Calculated properties

According to r2SCAN+rVV10, InMe3 adsorbed on chlorinated monoclinic HfO2(-111), with 2.3 terminal Cl and 6.9 bridging Cl per nm² (coverage 0.76 per nm², intact) (remark: at best metastable, as a reacted form is lower in r2SCAN+rVV10) has a minimum In-Cl distance between adsorbate In and surface Cl of 2.90 Å and a largest adsorption-induced change in In-C bond length of 0.014 Å.
At the r2SCAN+rVV10 level, InMe3 adsorbed on Si0.5Ge0.5(100)-(2×1), with one Cl on each dimer atom (undissociated, 0.82 molecules/nm²) (remark: partly dissociated, with a bond stretched by over 18%; one random arrangement of the alloy; at best metastable, as a reacted form is lower in r2SCAN+rVV10; a bond of the surface opens) shows a minimum In-Cl distance between adsorbate In and surface Cl of 2.75 Å, a minimum C-Ge distance between adsorbate C and surface Ge of 2.00 Å and a largest adsorption-induced change in In-C bond length of 0.547 Å.